Calculations on the gas-phase reaction TaF5(C2H4) → TaF5 + C2H4 with a collision-limit estimate on PBE0-D3(BJ) (remark: not checked against measurements; at the collision or kT/h limit) yield a log10 of the upper limit to the high-pressure-limit rate constant (s⁻¹) at 200 °C of 13.0. With a collision-limit estimate on ωB97M(2)//PBE0-D3(BJ), we obtain for the gas-phase reaction MoCl4(OiPr) → MoCl4 + OiPr (remark: not checked against measurements) a log10 of the upper limit to the high-pressure-limit rate constant (s⁻¹) at 200 °C of -9.4, a log10 of the upper limit to the high-pressure-limit rate constant (s⁻¹) at 300 °C of -4.5 and a log10 of the upper limit to the high-pressure-limit rate constant (s⁻¹) at 400 °C of -1.0. With a collision-limit estimate on ωB97M-V//PBE0-D3(BJ), we obtain for the gas-phase reaction Ag(iPr-amd) → Ag + iPr-amd (iPr-amd: N,N'-diisopropylacetamidinato) (remark: not checked against measurements) a log10 of the upper limit to the high-pressure-limit rate constant (s⁻¹) at 200 °C of -6.2, a log10 of the upper limit to the high-pressure-limit rate constant (s⁻¹) at 300 °C of -2.2 and a log10 of the upper limit to the high-pressure-limit rate constant (s⁻¹) at 400 °C of 0.7. With a collision-limit estimate on CCSD(T)//PBE0-D3(BJ), we obtain for the gas-phase reaction CuCp(NH3) → CuCp + NH3 (remark: not checked against measurements) a log10 of the upper limit to the high-pressure-limit rate constant (s⁻¹) at 200 °C of -1.9, a log10 of the upper limit to the high-pressure-limit rate constant (s⁻¹) at 300 °C of 1.2 and a log10 of the upper limit to the high-pressure-limit rate constant (s⁻¹) at 400 °C of 3.3. With a collision-limit estimate on CCSD(T)//PBE0-D3(BJ), we obtain for the gas-phase reaction SnMe3F → SnMe2F + Me (remark: not checked against measurements) a log10 of the upper limit to the high-pressure-limit rate constant (s⁻¹) at 200 °C of -13.9, a log10 of the upper limit to the high-pressure-limit rate constant (s⁻¹) at 300 °C of -8.2 and a log10 of the upper limit to the high-pressure-limit rate constant (s⁻¹) at 400 °C of -4.2. Calculations on the gas-phase reaction Cu(EtCp)2 → Cu(EtCp) + EtCp with a collision-limit estimate on ωB97M(2)//PBE0-D3(BJ) (remark: not checked against measurements; the functionals disagree widely) yield a log10 of the upper limit to the high-pressure-limit rate constant (s⁻¹) at 200 °C of -4.4, a log10 of the upper limit to the high-pressure-limit rate constant (s⁻¹) at 300 °C of 0.0 and a log10 of the upper limit to the high-pressure-limit rate constant (s⁻¹) at 400 °C of 3.0. Calculations on the gas-phase reaction SiH2(NMe2)2 → SiH2(NMe2) + NMe2 with a collision-limit estimate on PBE0-D3(BJ) (remark: not checked against measurements) yield a log10 of the upper limit to the high-pressure-limit rate constant (s⁻¹) at 200 °C of -20.2, a log10 of the upper limit to the high-pressure-limit rate constant (s⁻¹) at 300 °C of -13.1 and a log10 of the upper limit to the high-pressure-limit rate constant (s⁻¹) at 400 °C of -8.2. With a collision-limit estimate on PBE0-D3(BJ), we obtain for the gas-phase reaction Fe(iPr-amd)2 → Fe(iPr-amd) + iPr-amd (iPr-amd: N,N'-diisopropylacetamidinato) (remark: not checked against measurements; a ground state's spin is unsure) a log10 of the upper limit to the high-pressure-limit rate constant (s⁻¹) at 200 °C of -23.6, a log10 of the upper limit to the high-pressure-limit rate constant (s⁻¹) at 300 °C of -15.7 and a log10 of the upper limit to the high-pressure-limit rate constant (s⁻¹) at 400 °C of -10.2. With a collision-limit estimate on PBE0-D3(BJ), we obtain for the gas-phase reaction GaMe2(OtBu) → GaMe2 + OtBu (remark: not checked against measurements) a log10 of the upper limit to the high-pressure-limit rate constant (s⁻¹) at 200 °C of -22.9, a log10 of the upper limit to the high-pressure-limit rate constant (s⁻¹) at 300 °C of -15.5 and a log10 of the upper limit to the high-pressure-limit rate constant (s⁻¹) at 400 °C of -10.3. Calculations on the gas-phase reaction [GaCl2(OH)]2 → 2 GaCl2(OH) with a collision-limit estimate on CCSD(T)//PBE0-D3(BJ) (remark: not checked against measurements) yield a log10 of the upper limit to the high-pressure-limit rate constant (s⁻¹) at 200 °C of -2.3, a log10 of the upper limit to the high-pressure-limit rate constant (s⁻¹) at 300 °C of 1.7 and a log10 of the upper limit to the high-pressure-limit rate constant (s⁻¹) at 400 °C of 4.4. With a collision-limit estimate on ωB97M(2)//PBE0-D3(BJ), we obtain for the gas-phase reaction AlBr3(py) → AlBr3 + pyridine (py: pyridine) (remark: not checked against measurements) a log10 of the upper limit to the high-pressure-limit rate constant (s⁻¹) at 200 °C of -0.2, a log10 of the upper limit to the high-pressure-limit rate constant (s⁻¹) at 300 °C of 3.1 and a log10 of the upper limit to the high-pressure-limit rate constant (s⁻¹) at 400 °C of 5.3. With a collision-limit estimate on PBE0-D3(BJ), we obtain for the gas-phase reaction ZnCl(OMe) → ZnCl + OMe (remark: not checked against measurements) a log10 of the upper limit to the high-pressure-limit rate constant (s⁻¹) at 200 °C of -17.1, a log10 of the upper limit to the high-pressure-limit rate constant (s⁻¹) at 300 °C of -11.0 and a log10 of the upper limit to the high-pressure-limit rate constant (s⁻¹) at 400 °C of -6.7. Calculations on the gas-phase reaction NH2Br → NHBr + H with a collision-limit estimate on CCSD(T)//PBE0-D3(BJ) (remark: not checked against measurements) yield a log10 of the upper limit to the high-pressure-limit rate constant (s⁻¹) at 200 °C of -26.4, a log10 of the upper limit to the high-pressure-limit rate constant (s⁻¹) at 300 °C of -18.9 and a log10 of the upper limit to the high-pressure-limit rate constant (s⁻¹) at 400 °C of -13.5. Calculations on the gas-phase reaction SnCl3(NHiPr) → SnCl3 + NHiPr with a collision-limit estimate on r2SCAN-D4//PBE0-D3(BJ) (remark: not checked against measurements) yield a log10 of the upper limit to the high-pressure-limit rate constant (s⁻¹) at 200 °C of -7.6, a log10 of the upper limit to the high-pressure-limit rate constant (s⁻¹) at 300 °C of -2.7 and a log10 of the upper limit to the high-pressure-limit rate constant (s⁻¹) at 400 °C of 0.7. Calculations on the gas-phase reaction Ge(hfac)2 → Ge(hfac) + hfac (hfac: hexafluoroacetylacetonato) with a collision-limit estimate on ωB97M(2)//PBE0-D3(BJ) (remark: not checked against measurements) yield a log10 of the upper limit to the high-pressure-limit rate constant (s⁻¹) at 200 °C of -15.3, a log10 of the upper limit to the high-pressure-limit rate constant (s⁻¹) at 300 °C of -9.0 and a log10 of the upper limit to the high-pressure-limit rate constant (s⁻¹) at 400 °C of -4.5. With a collision-limit estimate on r2SCAN-D4//PBE0-D3(BJ), we obtain for the gas-phase reaction TiCl3(OSiMe3) → TiCl3 + OSiMe3 (remark: not checked against measurements) a log10 of the upper limit to the high-pressure-limit rate constant (s⁻¹) at 200 °C of -34.1, a log10 of the upper limit to the high-pressure-limit rate constant (s⁻¹) at 300 °C of -24.9 and a log10 of the upper limit to the high-pressure-limit rate constant (s⁻¹) at 400 °C of -18.4.